Q: What does RPBE-D3(0) on r²SCAN+rVV10 geometries give for an isolated HCl molecule on unsupported graphene with a V_10 pore (two fused hexagons removed) terminated by 8 H atoms, one per edge atom (remark: r2SCAN+rVV10 missed its lab check on the few such cases measured; partly strain, at r2SCAN+rVV10's lattice constant)?
A: The diffusion barrier through the sheet, starting from the physisorption site is 0.21 eV.